Compound  Space group  Method  Remark  Energy of mixing from RbCaCl3 and RbCdCl3 in the Pm-3m structure [meV/atom]
Rb4CaCd3Cl12  No. 229  SevenNet-l3i5+D3(BJ) (machine-learned potential)  doubtful: the cell and its end members may not have kept one structure  1.762